Computed values

- (100) tetragonal BaSi<sub>2</sub>Zn<sub>2</sub> surface (space group No. 139), film 6.7 angstroms in thickness: PBEsol+D3 density of states within about 0.2 eV of the Fermi energy 0.420 states/eV per atom
- rhombohedral Cl<sub>2</sub>Ti (space group No. 160), ultrathin sheet, layer count 3: r2SCAN+rVV10 CBM depth below vacuum 3.47 eV
- triclinic ordered Al<sub>0.125</sub>In<sub>0.125</sub>Ga<sub>0.75</sub>Te<sub>0.5</sub>Se<sub>0.5</sub> (space group No. 1): r2SCAN+D3(BJ) V/N 28.2 A^3/atom
- triclinic Br<sub>6</sub>CsLi<sub>2</sub>Y (space group No. 1), neutral Br vacancy (site 4 of 6), 30-atom host supercell: r2SCAN+D3(BJ) total spin moment per cell 1 μ_B, largest single-site spin moment (m<sub>max</sub>) 0.300 μ_B
- tetragonal FePtSb<sub>2</sub>Zr<sub>2</sub> (space group No. 122), neutral Pt vacancy, 24-atom host supercell: HSE12 calculated maximum gap around the Fermi energy 1.162 eV, calculated HOMO-LUMO energy gap ΔE<sub>HL</sub> 1.162 eV
- ZrCuGe2 (space group P4/nmm), Ni substituting for Cu, 1 in 8: hybrid DFT (HSE06) substitution energy -0.14 eV
- (11-20) rhombohedral ordered Cd<sub>0.8</sub>Hg<sub>0.2</sub>Se surface (space group No. 160), film 8.6 angstroms in thickness: hybrid DFT (HSE06) CBM depth below vacuum 4.20 eV
- monoclinic O<sub>5</sub>Ru<sub>2</sub> (space group No. 15), O-site N (site 3 of 3), 1 of 20 replaced: r2SCAN+D3(BJ) density of states within about 0.4 eV of the Fermi energy 0.583 states/eV per atom
- monoclinic AgCoF<sub>4</sub> (space group No. 10), Co-site Rh, 1 of 4 replaced: hybrid DFT (HSE06) (remark: doubtful: it includes the strain energy of another functional's geometry) substitution energy 1.97 eV
- CsLiPbSe2, (001) film, about 10 Å thick (on the ordered crystal's own axes), with Rb for the outermost Cs: hybrid DFT (HSE06) CBM depth below vacuum 2.19 eV
- Co<sub>2</sub>Hf<sub>2</sub>In, (100)-oriented film, around 7 Å in thickness, indices relative to the ordered structure's axes, outermost Co exchanged for Ni: hybrid DFT (HSE06) calculated E<sub>gap</sub> 0.00 eV
- TiVRhGa (space group F-43m): DFT (r2SCAN) formation energy from the elements -0.71 eV atom⁻¹